DFT results

At the MS2 level, a neutral silicon antisite on the germanium site (Si$_{\mathrm{Ge}}$) in ordered Ge$_{1.5}$Si$_{1.5}$N$_{4}$ (P$\bar{6}$) (28-atom cell, from the pure elements) (remark: doubtful: it includes the strain energy of another functional's geometry) shows a defect formation energy of -2.69 eV.
At the GGA-PBE level, a neutral O vacancy in MgZnO2 (P-4m2) (32-atom cell, from the pure elements) (remark: doubtful: it includes the strain energy of another functional's geometry) shows a defect formation energy of 4.27 eV.
According to GGA-PBE, a neutral germanium vacancy (V$_{\mathrm{Ge}}$) in ordered Ge$_{0.25}$Si$_{0.75}$O$_{2}$ (P2/m) (72-atom cell, from the pure elements) has a defect formation energy of 10.20 eV.
According to GGA-PBE, neutral interstitial oxygen (O$_{\mathrm{i}}$) in ScYSi$_{2}$O$_{7}$ (C2) (33-atom cell, from the pure elements) has a defect formation energy of 1.74 eV.